Computed values

- H2O* → OH* + H* on acac-precovered Ru(10-15) (1.8 acac/nm²), 1.69 nm² cell, acac: acetylacetonate: rev-vdW-DF2 (remark: this method missed its lab check on clean surfaces' barriers; the barrier may be far too high, as the path may not begin at the reactant's lowest pose) activation barrier relative to the adsorbed reactant 1.09 eV, reverse barrier referenced to the products adsorbed separately 1.58 eV
- HCHO_ads → HCO_ads + H_ads on silicon-terminated tetragonal MoSi2(112): RPBE//rev-vdW-DF2 activation barrier relative to the adsorbed reactant 1.27 eV, E_TS relative to the gas-phase reactant 0.09 eV
- CH3CH2CH(ads) → CH3CH2C(ads) + H(ads) on Si-terminated Mo3Si(110): rev-vdW-DF2 (remark: this method missed its lab check) activation barrier relative to the adsorbed reactant 0.39 eV
- CH2NCH2_ads → CH2NCH_ads + H_ads on silicon-terminated tetragonal WSi2(112): RPBE//rev-vdW-DF2 activation barrier relative to the adsorbed reactant 1.29 eV
- NH3(ads) → NH2(ads) + H(ads) on MeCp-covered Ir(111) (1.2 MeCp/nm²), slab cell with a surface area of 1.61 nm²: RPBE//rev-vdW-DF2 activation barrier relative to the adsorbed reactant 1.29 eV, reverse barrier referenced to the products adsorbed separately 0.81 eV
- the reaction NiCp2* → Ni(cyclo[CCHCHCHCH])(Cp)* + H* on Ni/Si-terminated NiSi(111) precovered with 1.3 (Cp) per nm², 1.54 nm² cell: r2SCAN+rVV10//rev-vdW-DF2 (remark: the same calculation in rev-vdW-DF2 missed its lab check on clean surfaces' barriers) activation barrier relative to the adsorbed reactant 0.71 eV, transition-state energy relative to that on the clean surface, both referenced to the gas phase 0.17 eV
- the reaction CH2NH2* → CHNH2* + H* on Mo(321): RPBE//rev-vdW-DF2 activation barrier relative to the adsorbed reactant 1.04 eV
- reaction Ta(N(CH3)2)2(NH3)* → Ta(N(CH3)2)2* + NH3* on N-terminated ε-TaN(10-11): RPBE//rev-vdW-DF2 activation barrier relative to the adsorbed reactant 0.47 eV
- the reaction CH3N(C)CH2CH2NCH* → CH3N(C)CH2CH2N* + CH* on Al/Ni-terminated NiAl(110): rev-vdW-DF2 (remark: this method missed its lab check) activation barrier relative to the adsorbed reactant 0.99 eV
- decomposition of chemisorbed or physisorbed CH3N to surface-bound CH3 and N on Co/Si-terminated CoSi2(110): r2SCAN+rVV10//rev-vdW-DF2 (remark: the same calculation in rev-vdW-DF2 missed its lab check) activation barrier relative to the adsorbed reactant 2.53 eV
- the reaction CoCp2* → Co(Cp)* + (Cp)* on Al/Co-terminated CoAl(110): optB88-vdW//rev-vdW-DF2 (remark: the same calculation in rev-vdW-DF2 missed its lab check; the program warned about an electronic state; the saddle has no imaginary mode on a rigid slab; DFT didn't follow the whole path) activation barrier relative to the adsorbed reactant 0.90 eV
- the reaction Zn(C2H5)(hfac)* → Zn(hfac)* + C2H5* on Rh(111), hfac: hexafluoroacetylacetonate: rev-vdW-DF2 (remark: this method missed its lab check) activation barrier relative to the adsorbed reactant 0.13 eV, E_TS relative to the gas-phase reactant -2.44 eV